Simulation summary

We ran AM05 on AlGa₂BN₄ (space group R3m) and found that its hole eff. mass (directional harmonic avg.) is 0.553 m_e.